{"compound": "NbTa3S8", "space_group": "Immm", "method": "HISS", "remark": "doubtful: the cell and its end members may not have kept one structure", "mixing energy relative to NbS2 and TaS2 in the P42/mnm structure [meV atom⁻¹]": -3.219}